Simulation summary

Compound, Symmetry, System, Functional, Remark, Result
HfSeH2, Pmn21, "+2% uniaxial strain along [100], other dimensions held", DFT-LDA, -, electronic density of states near the Fermi level (within about 0.2 eV) 0.008 states/eV per atom
tetragonal PtNiSi, "P4/nmm, no. 129", -, HSE06 hybrid DFT, -, electronic density of states near the Fermi level (within about 0.2 eV) 0.084 states/eV per atom
NiAs-type ScTe, -, +2% biaxial strain in the (11-20) plane, HSE06 hybrid DFT, -, electronic density of states near the Fermi level (within about 0.2 eV) 0.545 states/eV per atom; Fermi velocity averaged over the Fermi surface 4.613 10⁵ m/s; E_strained − E_unstrained 7.898 meV atom⁻¹; half-trace of the in-plane stress tensor (compression negative) 2.394 GPa
tetragonal WIr, "P4/mmm, no. 123", -, DFT-LDA, -, electronic density of states near the Fermi level (within about 0.2 eV) 0.431 states/eV per atom; Fermi velocity averaged over the Fermi surface 8.112 10⁵ m/s; free-carrier plasma energy averaged over all directions 7.540 eV; in-plane Drude plasma frequency 7.797 eV; Drude plasma energy ħω_p along the c axis 6.998 eV; ρ0λ averaged over transport directions 7.765 10⁻¹⁶ Ω m²
cubic PdAg3, "Pm-3m, no. 221", -, LDA (VWN), doubtful, electronic density of states near the Fermi level (within about 0.2 eV) 0.275 states/eV per atom
Zn3S2Se, Immm, -, DFT-LDA, -, electronic density of states near the Fermi level (within about 0.2 eV) 0.179 states/eV per atom
orthorhombic ordered Ti0.5Zr0.5Ni, "Amm2, no. 38", -, r2SCAN meta-GGA, -, electronic density of states near the Fermi level (within about 0.2 eV) 0.587 states/eV per atom; Fermi velocity averaged over the Fermi surface 2.904 10⁵ m/s; free-carrier plasma energy averaged over all directions 3.345 eV; ρ0λ averaged over transport directions 15.89 10⁻¹⁶ Ω m²
BaRhCoP2, I-4m2, on the lattice of BaRhCoAs2, TASK, -, electronic density of states near the Fermi level (within about 0.2 eV) 0.454 states/eV per atom; spin polarisation near the Fermi level 41.15 %; maximum local spin moment 1.131 Bohr magnetons
tetragonal TiPd4, "I4/m, no. 87", on the lattice of CrPd4, PBEsol+SOC, -, electronic density of states near the Fermi level (within about 0.2 eV) 1.022 states/eV per atom
hexagonal Mo3N, "P6322, no. 182", -, BEEF-vdW, -, electronic density of states near the Fermi level (within about 0.2 eV) 0.717 states/eV per atom
hexagonal VNi5, "P-62m, no. 189", -, r2SCAN meta-GGA, -, electronic density of states near the Fermi level (within about 0.2 eV) 1.024 states/eV per atom
tetragonal Zn2PS4, "I-42m, no. 121", -, mBEEF, -, electronic density of states near the Fermi level (within about 0.2 eV) 0.483 states/eV per atom